Task: estimate the r2SCAN+rVV10 result for Pm-3n Mo3Ga(110) on I-42d CuAlSe2(101).
Answer: shortest distance across 2.49 Å and interface dipole -0.805 eV

Q: What does r2SCAN+rVV10 give for Im-3m W(110) on Imm2 SrSi6N8(100)?
A: The shortest distance across is 2.13 Å and the interface dipole is 0.230 eV.

Q: What does r2SCAN+rVV10 give for hexagonal Zr₅Ge₃ (0001)/hexagonal CaIn₂P₂ (0001)?
A: The shortest distance across is 2.58 Å and the interface dipole is -1.42 eV.

Q: What does r2SCAN+rVV10 give for cubic carbon (110)/cubic scandium oxide (110)?
A: The shortest distance across is 1.44 Å.

Task: estimate the r2SCAN+rVV10 result for cubic titanium nitride (100)/cubic lithium bromide (100).
Answer: shortest distance across 2.16 Å and interface dipole -0.371 eV

Q: What does r2SCAN+rVV10 give for rhombohedral zinc metagermanate (0001)/cubic silicon (111)?
A: The shortest distance across is 1.76 Å.

Q: What does r2SCAN+rVV10 give for tetragonal ruthenium dioxide (101)/tetragonal magnesium fluoride (101), lattice match 2?
A: The shortest distance across is 2.07 Å and the interface dipole is -0.426 eV.

Q: What does r2SCAN+rVV10 give for Pnma Ni3B(011) on C2/m AlNbO4(110)?
A: The shortest distance across is 1.84 Å and the interface dipole is 0.157 eV.

Q: What does r2SCAN+rVV10 give for cubic lanthanum monoselenide (100)/cubic germanium telluride (100), lattice match 2?
A: The shortest distance across is 3.12 Å and the interface dipole is -1.60 eV.

Q: What does r2SCAN+rVV10 give for hexagonal hafnium (0001)/hexagonal boron nitride (0001), lattice match 2?
A: The shortest distance across is 2.33 Å and the interface dipole is 1.37 eV.

Task: estimate the r2SCAN+rVV10 result for tetragonal titanium aluminide (110)/rhombohedral Ba₂NF (0001), lattice match 2.
Answer: shortest distance across 1.95 Å and interface dipole 1.52 eV

Q: What does r2SCAN+rVV10 give for tetragonal krypton difluoride (101)/trigonal silica (101̄0)?
A: The shortest distance across is 1.57 Å.